With r2SCAN+rVV10, we obtain for hexagonal magnesium telluride (10-10) on monoclinic niobium pentoxide (111) an interface separation energy of 0.838 J/m², a shortest interatomic distance across the interface of 2.00 Å and an interfacial dipole of 1.02 eV.